[DFT (r2SCAN)] La2O in P4/mmm: atomic volume = 23.1 Å³/atom
[DFT-PBEsol] ScFeC2 in P4/nmm, (100) surface, 6.6 Å slab: total magnetic moment per atom = 0.26 μ_B/atom